formula; space group; method; density [g/cm³]; energy above competing phases [meV/atom]
monoclinic IrBi4TeI; C2/m; r2SCAN+D4; 8.87; 68